Calculations on CsH2 (No. 12) with r2SCAN yield an effective hole mass along the ab-plane normal of 0.88 m_0, a b-axis hole mass mh,b of 2.0 m_0 and an a-axis hole effective mass of 5.6 m_0. With r2SCAN, we obtain for CaScPt2 (No. 123) an electronic density of states at the Fermi level N(EF) of 0.44 per eV per atom. Calculations on HfZrBi (No. 129) with r2SCAN yield a Bader partial charge averaged over Hf sites of 0.55 e, a Bader partial charge averaged over Zr sites of 1.14 e and a Bader partial charge averaged over Bi sites of -1.69 e. Calculations on SrYAuS3 (No. 63) with r2SCAN yield an a-axis hole effective mass of 0.57 m_0, a c-axis hole mass mh,c of 1.1 m_0 and a b-axis hole mass mh,b of 2.9 m_0.